Calculated properties

We ran HSE06 on Ca₂LaNbO₆ (C2/m) and found that its mean atomic volume is 14.2 A^3/atom.